rhombohedral Li<sub>3</sub>Ta<sub>8</sub>Co<sub>8</sub>Ga<sub>3</sub>Sn<sub>5</sub> (R3m) was studied in r²SCAN, where its ρ equals 11.06 g/cm^3, its energy above the lowest-energy combination of other phases equals 74 meV/atom and its cohesion energy equals 5.10 eV per atom. tetragonal NdOsGeSi<sub>2</sub>(213) surface (I4mm) was studied in r²SCAN, where its surface energy equals 1.55 J m⁻². Within RPBE, body-centered cubic Mo(110) surface is found to have a H adsorption energy (RPBE) of -0.61 eV, a N adsorption energy (RPBE) of -1.49 eV and a DFT-RPBE ΔΔE_ads(H − N) of 0.88 eV. rhombohedral Zr<sub>7</sub>C<sub>6</sub> (R-3) was studied in GGA-PBEsol, where its formation enthalpy equals -0.92 eV per atom. Measurements on SiC (α, P63mc) find a band gap of 3.0 eV (300 K, indirect). Within HSE, orthorhombic SiC (Pbca) is found to have a calculated energy gap of 3.22 eV. trigonal Ni<sub>12</sub>Cu<sub>2</sub>Al<sub>13</sub>Ge<sub>2</sub> (P-3m1) was studied in r²SCAN, where its ρ equals 6.17 g/cm^3, its energy above the lowest-energy combination of other phases equals 54 meV/atom, its cohesion energy equals 4.60 eV per atom and its total DOS at the Fermi energy equals 0.35 per eV per atom. monoclinic BiSe<sub>2</sub> (C2/m) (no spin) was studied in rev-vdW-DF2, where its volume equals 27.7 Å3/atom. When BiAsO4 (monoclinic, P21/c) is measured, the density is 7.14 g/cm³ (298 K). BiAsO4 (P21/m) was studied in HSE, where its calculated E<sub>g</sub>^dir equals 5.15 eV, its calculated E<sub>g</sub> (with SOC) equals 4.52 eV, its ρ equals 6.28 g/cm^3 and its energy above the lowest-energy combination of other phases equals -153 meV/atom. Within r²SCAN+rVV10, tetragonal Ca<sub>4</sub>SnSe<sub>5</sub>(310) surface (I4/m) is found to have a surface energy of 0.50 J m⁻². Aluminum on the beryllium site in orthorhombic Be<sub>2</sub>AsN<sub>3</sub> (Cmc2<sub>1</sub>) was studied in the study of a defect in HSE06 (with r²SCAN's lattice and size correction), where its dopant donor ionisation energy from the conduction-band edge calculated with HSE06 equals 1.43 eV, its defect acceptor ionization energy E<sub>A</sub> − E<sub>V</sub> calculated with HSE06 equals 3.71 eV and its deepest defect transition level measured from the nearer of the VBM and CBM (HSE06) equals 1.43 eV. Within r²SCAN, rhombohedral Ti<sub>4</sub>Au<sub>4</sub>C<sub>3</sub> (R-3m) is found to have a volume of 13.7 Å3/atom. Within HSE, hexagonal Gd<sub>3</sub>NiAlO<sub>7</sub> (P6<sub>3</sub>) is found to have a calculated energy gap of 5.05 eV. BaCaMg4N4 (P-3m1) was studied in DD-r²SCANH with spin-orbit coupling, where its calculated energy gap equals 2.22 eV. Within the study of a defect (r²SCAN, against HSE06's band edges), the oxygen vacancy in monoclinic Ba<sub>2</sub>Sr<sub>2</sub>HfZr<sub>3</sub>O<sub>12</sub> (P2<sub>1</sub>/c) is found to have a formation energy of V_O at midgap in the O-poor limit of -2.03 eV. Within r²SCAN, monoclinic Ag<sub>5</sub>Ga<sub>4</sub>Te<sub>9</sub> (C2) is found to have a total magnetic moment per atom of 0.00 μB/atom. Hf13Mo3N16 (Pm-3m) was studied in r²SCAN, where its volume equals 11.4 Å3/atom. Within HSE, Nb2MoO8 (P1) is found to have a calculated E<sub>g</sub>^dir of 3.81 eV. hexagonal CsLuAu<sub>2</sub>Sb<sub>2</sub> (P6<sub>3</sub>/mmc) was studied in r²SCAN, where its formation enthalpy equals -0.74 eV per atom. Within r²SCAN, orthorhombic MgTh<sub>2</sub>N<sub>3</sub> (Immm) is found to have a bulk modulus B<sub>0</sub> of 170 GPa. tetragonal BaCd<sub>2</sub>WN<sub>4</sub> (I-42m) was studied in r²SCAN, where its ρ equals 7.63 g/cm^3, its energy above the lowest-energy combination of other phases equals 57 meV/atom and its cohesion energy equals 4.38 eV per atom. rhombohedral Li<sub>2</sub>Mo<sub>3</sub>Te<sub>4</sub> (R3) was studied in r²SCAN+rVV10, where its formation enthalpy equals -0.52 eV per atom. cubic Ni<sub>6</sub>Al<sub>2</sub>C (Fm-3m) was studied in r²SCAN, where its volume equals 10.5 Å3/atom. Within r²SCANh, triclinic Y<sub>4</sub>Ta<sub>11</sub>ReO<sub>36</sub> (P1) is found to have a volume of 12.3 Å3/atom. Within r²SCAN, NaTa7Nb2C9 (P1) is found to have a modulus of rigidity of 182 GPa and an E of 438 GPa. Within r²SCAN, orthorhombic Ag<sub>2</sub>SiSeS<sub>2</sub> (Cmc2<sub>1</sub>) is found to have a formation enthalpy of -0.41 eV per atom. Within r²SCAN, tetragonal CaPd<sub>2</sub>Ga<sub>2</sub> (I4/mmm) is found to have a ρ of 6.98 g/cm^3, an energy above the lowest-energy combination of other phases of 19 meV/atom, a cohesion energy of 3.95 eV per atom and a total DOS at the Fermi energy of 0.44 per eV per atom. Ir2MnSi (I4/mmm) was studied in r²SCAN, where its volume equals 13.4 Å3/atom. Within r²SCAN+rVV10, InAlN2 (Cm) is found to have a modulus of rigidity of 88 GPa and an E of 226 GPa. tetragonal Ga<sub>4</sub>BN<sub>5</sub> (P-4m2) was studied in HSE, where its calculated E<sub>g</sub>^dir equals 3.56 eV. tetragonal CsCaAs (P4/nmm) was studied in r²SCAN+rVV10, where its total magnetic moment per atom equals 0.00 μB/atom. Within r²SCAN, cubic LiMgPtAl (F-43m) is found to have a ρ of 7.07 g/cm^3, an energy above the lowest-energy combination of other phases of -3 meV/atom, a cohesion energy of 3.92 eV per atom and a total DOS at the Fermi energy of 0.31 per eV per atom. orthorhombic Al<sub>7</sub>CrTa<sub>16</sub>O<sub>48</sub> (Cmmm) was studied in r²SCAN, where its total magnetic moment per atom equals 0.00 μB/atom.